Calculated properties

When Nd2Mn3Sb4S12 (P-1) is calculated with DFT-r2SCAN, the mean electron effective mass is 0.63 electron masses.
We ran r2SCAN+rVV10 on cubic Tl2ReBr6 (Fm-3m) and found that its mean electron effective mass is 1.30 electron masses.
We ran r2SCAN+U on orthorhombic Ba3Sr5Mo8O24 (P222) and found that its mean electron effective mass is 1.30 electron masses.
We ran DFT-r2SCAN on Ca3SbN (Pm-3m) and found that its mean electron effective mass is 0.29 electron masses.
We ran r2SCAN+rVV10 on monoclinic SrAgBiS3 (P2_1/m) and found that its mean electron effective mass is 0.39 electron masses.
When monoclinic Na3Mg2WO6 (C2/m) is calculated with r2SCAN+U, the mean electron effective mass is 4.70 electron masses.
When monoclinic C16H16BrNO (P2_1) is calculated with r2SCAN+rVV10, the mean electron effective mass is 2.60 electron masses.
When monoclinic PtTeCl2 (P2_1/m) is calculated with r2SCAN+rVV10, the mean electron effective mass is 0.49 electron masses.
We ran r2SCAN+rVV10 on monoclinic Tl2PbCeS4 (P2/m) and found that its mean electron effective mass is 13.00 electron masses.
We ran DFT-r2SCAN on trigonal CaZnSbH (P3m1) and found that its mean electron effective mass is 0.26 electron masses.
We ran r2SCAN+rVV10 on monoclinic C6H16Br2GeP2 (C2/c) and found that its mean electron effective mass is 1.20 electron masses.
We ran DFT-r2SCAN on Cs4CaU3O12 (Im-3m) and found that its mean electron effective mass is 46.00 electron masses.
When C6H6N4O3Pb (P-1) is calculated with r2SCAN+rVV10, the mean electron effective mass is 8.90 electron masses.
When Y3MgAlS7 (P63) is calculated with DFT-r2SCAN, the mean electron effective mass is 1.70 electron masses.
When tetragonal Eu2DyNbO6 (I4/m) is calculated with DFT-r2SCAN, the mean electron effective mass is 1.30 electron masses.
When HgMnGa4Se8 (C2) is calculated with r2SCAN+rVV10, the mean electron effective mass is 0.18 electron masses.
When Ag3Sn2Ge3P6 (I-43m) is calculated with DFT-r2SCAN, the mean electron effective mass is 0.24 electron masses.
When C9H10BF4NO2 (P-1) is calculated with r2SCAN+rVV10, the mean electron effective mass is 7.60 electron masses.
We ran r2SCAN+rVV10 on monoclinic C16H10Cl2N2O4 (P2_1/c) and found that its mean electron effective mass is 5.40 electron masses.
We ran DFT-r2SCAN on K3Ca(AsO4)2 (C2/m) and found that its mean electron effective mass is 4.50 electron masses.
We ran r2SCAN+rVV10 on Li2BiNpTe4 (P2/m) and found that its mean electron effective mass is 0.34 electron masses.
We ran r2SCAN+rVV10 on monoclinic C16H10N4O8Zn2 (P2_1/c) and found that its mean electron effective mass is 11.00 electron masses.
We ran DFT-r2SCAN on tetragonal Ca4TcN5 (I4) and found that its mean electron effective mass is 2.70 electron masses.
When rhombohedral CaCd3(CO3)4 (R32) is calculated with DFT-r2SCAN, the mean electron effective mass is 0.69 electron masses.
When triclinic C15H14F3N3O3 (P-1) is calculated with r2SCAN+rVV10, the mean electron effective mass is 9.30 electron masses.
When monoclinic TaVO4 (C2/m) is calculated with r2SCAN+U, the mean electron effective mass is 7.50 electron masses.
We ran DFT-r2SCAN on orthorhombic CdPuO4 (Cmmm) and found that its mean electron effective mass is 3.60 electron masses.
We ran DFT-r2SCAN on tetragonal CeGdCu2O2S2 (P4mm) and found that its mean electron effective mass is 1.30 electron masses.
We ran r2SCAN+rVV10 on monoclinic K3Na2GaBr6 (C2/m) and found that its mean electron effective mass is 0.82 electron masses.
We ran r2SCAN+rVV10 on monoclinic FrH4I3 (C2/m) and found that its mean electron effective mass is 0.86 electron masses.
We ran r2SCAN+U on MnOF (C2/m) and found that its mean electron effective mass is 1.60 electron masses.
We ran DFT-r2SCAN on orthorhombic InPO4 (Pnma) and found that its mean electron effective mass is 0.42 electron masses.